Formula  Space group  Case  Functional  Remark  Result
(010)-oriented W₂VSi₆ surface  Immm  15.6 Å thick film  DFT-PBEsol  -  E_surf 2.70 J/m²
InTiHfN  P3̄m1  -  PET-MAD-S 1.6 (machine-learned potential)  -  K0 125 GPa
Sr6SnGeO2  Imm2  -  DFT (LDA)  -  formation energy per atom -1.82 eV atom⁻¹
(010)-oriented Pt₃PdGe₂ surface  Pmc2₁  15.2 Å thick film  DFT-HSE06  -  calculated band-gap energy 0.00 eV
2H-NbSe₂  -  N_Se defect, 1/16 substitution  r2SCAN+D3(BJ)  -  substitution energy 0.99 eV
TiSn4S5Se5  Cm  sheet, 2 layers  rVV10  -  cleaving energy 0.38 J/m²
AlPt₃Mg₂  Cmmm  Cd_Mg defect (site 3 of 3), 1/12 substitution  SevenNet-0 (machine-learned potential)  -  substitution energy 1.15 eV
(100)-oriented Cu₂NpGe₂ surface  I4/mmm  8.0 Å thick film  DFT-PBEsol  doubtful  E_surf 1.72 J/m²
Ga₂AgPtSr  P4/nmm  -  r2SCAN+SOC  doubtful: it includes the strain energy of another functional's geometry  formation energy per atom -0.65 eV atom⁻¹
TaPd3  Pmmn  (100) surface, 6.8 Å film  DFT-HSE06  -  average DOS within approximately ±0.2 eV of the Fermi level 0.309 states/eV per atom
Au₄Nb  -  slab model of the (0001) surface, approx. thickness: 12 Å, orientation: {111} (parent cubic basis), substitution: Ag for outermost Au  MGGAC  -  average DOS within approximately ±0.2 eV of the Fermi level 0.484 states/eV per atom
Hf5C4N  Immm  (010) surface, 6.9 Å film  DFT-r2SCAN  doubtful  workfunction 3.31 eV
SnCsFBr₂  P1̄  Brᵢ⁰ defect, cell size N_atoms = 30  DFT-HSE06  -  displacement d_max of the most displaced host atom 0.878 angstrom
(010)-oriented TiNb₂C₃ surface  C2/m  14.0 Å thick film  DFT-r2SCAN  -  average DOS within approximately ±0.2 eV of the Fermi level 0.344 states/eV per atom
Rh₃W  P6₃/mmc  Ni_W defect, 1/6 substitution  DFT-PBEsol  -  average DOS within approximately ±0.4 eV of the Fermi level 0.908 states/eV per atom; near-EF spin polarization -2.33 %; total magnetic moment per cell 0.880 μ_B; maximum site-projected spin moment 0.426 μ_B
(110)-oriented Cd₂BeO₃ surface  Cmc2₁  15.0 Å thick film  DFT-r2SCAN  -  E_vac − E_CBM 4.85 eV
Cr₂GaRbO₈  C2/m  Nb_Cr defect, 1/6 substitution  r2SCAN+rVV10  -  total magnetic moment per cell 1 μ_B; maximum site-projected spin moment 0.725 μ_B
InGeTe₃  P3̄1m  two-dimensional structure, 1L  r2SCAN+D3(BJ)  -  electron band mass 0.42 m₀
fergusonite LuNbO4  C2/c  P substituting for O (3-fold site), 1 in 16  r2SCAN+D3(BJ)-ATM  -  total magnetic moment per cell 1 μ_B; maximum site-projected spin moment 0.407 μ_B
Bi₂Sb₄S₃Te₆  Cm  two-dimensional structure, 1L  r2SCAN+D3(BJ)  -  calculated band-gap energy 0.78 eV
(112̄0)-oriented Al₂In₂AsSb₃ surface  P3m1  8.8 Å thick film  DFT-r2SCAN  -  ionization energy 5.18 eV
(112̄0)-oriented RuWB₄ surface  P6̄m2  4.4 Å thick film  PBEsol+DMFT  -  long-time d-shell moment in the paramagnet (maximum over sites) 0.108 μ_B; largest instantaneous d-shell moment m_inst 1.525 μ_B; quasiparticle mass enhancement 1/Z 1.047
Zn₆AuCuIr₄  C2/m  -  DFT-r2SCAN  -  mean atomic volume 13.7 Å3/atom
Zn₄P₆N₁₂O  I4̄3m  In_Zn defect, 1/8 substitution  DFT-HSE06  -  calculated largest eigenvalue gap in the neighborhood of the Fermi level 2.166 eV; calculated energy gap between occupied and unoccupied states 1.280 eV; total magnetic moment per cell 1 μ_B; maximum site-projected spin moment 0.188 μ_B